formula; space group; theory; remark; result; expt.
LiNb3V8In4; Pm-3m; r2SCAN; -; "largest atomic moment 2.28 μB; magnetisation 0.00 T; size of the spin polarisation at Fermi level 0.00 %; lead of parallel spins over the best other order -364.8 meV per magnetic atom"; -
MgFeVO4; Imma; HSE06; -; "largest atomic moment 4.00 μB; magnetisation 0.47 T"; -
iron(II) telluride (FeTe); P63/mmc; r2SCAN+rVV10; -; "largest atomic moment 3.03 μB; magnetisation 0.00 T; size of the spin polarisation at Fermi level 0.00 %; lead of parallel spins over the best other order -86.5 meV per magnetic atom"; FeTe (P4/nmm): ordered moment = 2.3 μB (for Fe, approximate)
TaMoFe4Al2; P4/mmm; r2SCAN; -; "largest atomic moment 1.93 μB; magnetisation 0.00 T; size of the spin polarisation at Fermi level 0.00 %; lead of parallel spins over the best other order -136 meV per magnetic atom"; -
cobalt(III) fluoride (CoF3); C2/c; HSE06; -; "largest atomic moment 3.17 μB; magnetisation 0.00 T; lead of parallel spins over the best other order -138 meV per magnetic atom"; CoF3 (rhombohedral VF3 type, R-3c): ordered moment = 4.4 μB (for Co, neutron diffraction)
KMn3CuAs3; P4/nmm; r2SCAN; -; "largest atomic moment 3.87 μB; magnetisation 0.00 T; size of the spin polarisation at Fermi level 0.00 %; lead of parallel spins over the best other order -289 meV per magnetic atom"; -
Mg8Co3Cu5Sb8; R3m; r2SCAN; the magnetic order is undecided; "largest atomic moment 1.11 μB; magnetisation 0.08 T; size of the spin polarisation at Fermi level 31 %; lead of parallel spins over the best other order 3 meV per magnetic atom"; -
MnCo3Al3; R-3m; r2SCAN; the magnetic order is undecided; "largest atomic moment 3.53 μB; magnetisation 0.68 T; size of the spin polarisation at Fermi level 34 %; lead of parallel spins over the best other order 1 meV per magnetic atom"; -
Mo2FeCoPt4; P4/mmm; r2SCAN; the magnetic order is undecided; "largest atomic moment 3.42 μB; magnetisation 0.00 T; size of the spin polarisation at Fermi level 0.00 %; lead of parallel spins over the best other order -4 meV per magnetic atom"; -
HoCrCoSi2; P4/nmm; r2SCAN; 4f moments left out; "largest atomic moment 2.77 μB; magnetisation 0.00 T; size of the spin polarisation at Fermi level 0.00 %; lead of parallel spins over the best other order -337 meV per magnetic atom"; -
V3O4F2; Pmn21; r2SCAN+U; -; "largest atomic moment 1.49 μB; magnetisation 0.61 T; lead of parallel spins over the best other order 13 meV per magnetic atom"; -
InRuO4; P2/c; r2SCAN; -; "largest atomic moment 1.40 μB; magnetisation 0.00 T; lead of parallel spins over the best other order -82 meV per magnetic atom"; -
BiNbSe4; P3; r2SCAN+rVV10; the magnetic order is undecided; "largest atomic moment 0.55 μB; magnetisation 0.06 T; size of the spin polarisation at Fermi level 66 %; lead of parallel spins over the best other order 0.0 meV per magnetic atom"; -
SmBe2ScS5; Cm; r2SCAN+rVV10; "4f moments left out; the magnetic order is undecided"; "largest atomic moment 0.19 μB; magnetisation 0.00 T; size of the spin polarisation at Fermi level 13 %; lead of parallel spins over the best other order 2 meV per magnetic atom"; -
La2CoSn4; Amm2; r2SCAN; -; "largest atomic moment 1.32 μB; magnetisation 0.00 T; size of the spin polarisation at Fermi level 0.00 %; lead of parallel spins over the best other order -23 meV per magnetic atom"; -
La3MnFe2C6; Amm2; r2SCAN; -; "largest atomic moment 2.74 μB; magnetisation 0.00 T; size of the spin polarisation at Fermi level 0.00 %; lead of parallel spins over the best other order -22 meV per magnetic atom"; -